Calculated properties

| compound | system | functional | remark | result |
|---|---|---|---|---|
| amorphous In-Ga-Zn oxide (In:Ga:Zn = 1:3:6) | Zn atom (bonded to 4 O; 3.10 Å from the defect) at interstitial H (charge -1; as H on metal; nearest metals Zn at 1.6 Å, Zn at 1.8 Å, Ga at 2.5 Å, Zn at 3.1 Å and In at 3.2 Å) | r2SCAN meta-GGA | such values missed their lab check; a learned potential made the glass; usually not the lowest form at this charge | ⁶⁷Zn quadrupolar coupling constant C_Q 16.3 MHz; quadrupolar asymmetry parameter η_Q 0.17 |
| amorphous Ga-Zn oxide (Ga:Zn = 1:2) | Zn atom (bonded to 4 O; 3.54 Å from the defect) at an O vacancy with one H 2.4 Å away (charge -1; as H on metal; the missing O was bonded to 1 Ga and 3 Zn; the metals nearest to the vacant site are Zn at 1.6 Å, Ga at 1.8 Å, Zn at 2.0 Å, Zn at 2.5 Å and Zn at 3.5 Å) | LAK on r²SCAN geometries | such values missed their lab check; a learned potential made the glass; metals trap two of the electrons, and in HSE06 such forms are almost never as stable as charge +1 | ⁶⁷Zn quadrupolar coupling constant C_Q -20.6 MHz |
| amorphous In-Zn oxide (In:Zn = 1:2) | Zn atom (bonded to 5 O at 1.94 to 2.45 Å), defect-free, quenched sample 3 | r²SCAN with semicore states | such values missed their lab check; a learned potential made the glass | ⁶⁷Zn quadrupolar coupling constant C_Q -12.7 MHz |
| amorphous In-Ga-Zn oxide (In:Ga:Zn = 3:1:1) | Zn atom (bonded to 5 O at 2.03 to 2.22 Å), defect-free, quenched sample 6 | r²SCAN with semicore states | such values missed their lab check; a learned potential made the glass | ⁶⁷Zn quadrupolar coupling constant C_Q 16.7 MHz |
| amorphous oxide with a metal composition of In:Ga:Zn = 2:1:3 | Zn atom (bonded to 4 O; 3.69 Å from the defect) at an O vacancy holding two H (charge +2; as one H on metal and a hydroxyl; the missing O was bonded to 4 In; nearest metals In at 2.2 Å, In at 2.2 Å, In at 2.5 Å, Zn at 3.0 Å and In at 3.1 Å) | HSE06 on r²SCAN geometries | such values missed their lab check; a learned potential made the glass; includes a lasting rearrangement of the glass | ⁶⁷Zn quadrupolar coupling constant C_Q 27.3 MHz |
| a-InZnO (In:Zn = 1:5) | Zn atom (bonded to 4 O; 2.46 Å from the defect) at interstitial H (charge +1; as a hydroxyl; nearest metals Zn at 2.4 Å, Zn at 2.4 Å, Zn at 2.5 Å, In at 2.7 Å and Zn at 2.7 Å) | r2SCAN meta-GGA | such values missed their lab check; a learned potential made the glass | ⁶⁷Zn quadrupolar coupling constant C_Q -13.3 MHz; quadrupolar asymmetry parameter η_Q 0.35 |
| amorphous oxide with a metal composition of In:Ga:Zn = 5:1:6 | Zn atom (bonded to 4 O; to 5 O without the defect; 3.72 Å from the defect) at an O vacancy holding two H (charge 0; as two H on metals; the missing O was bonded to 4 Zn; nearest metals Zn at 1.9 Å, Zn at 1.9 Å, Zn at 1.9 Å, Zn at 2.2 Å and Ga at 3.5 Å) | r2SCAN meta-GGA | such values missed their lab check; a learned potential made the glass | ⁶⁷Zn quadrupolar coupling constant C_Q -14.7 MHz; quadrupolar asymmetry parameter η_Q 0.81 |
| amorphous InGaZnO4 | Zn atom (bonded to 3 O; to 4 O without the defect; 2.16 Å from the defect) at an O vacancy with one H 4.0 Å away (charge -1; as H on metal; the missing O was bonded to 1 In, 1 Ga and 1 Zn; the metals nearest to the vacant site are Ga at 1.4 Å, In at 1.7 Å, Zn at 2.2 Å, Zn at 3.3 Å and In at 3.5 Å) | r2SCAN meta-GGA | such values missed their lab check; a learned potential made the glass; metals trap two of the electrons, and in HSE06 such forms are almost never as stable as charge +1 | ⁶⁷Zn quadrupolar coupling constant C_Q 50.3 MHz; quadrupolar asymmetry parameter η_Q 0.60 |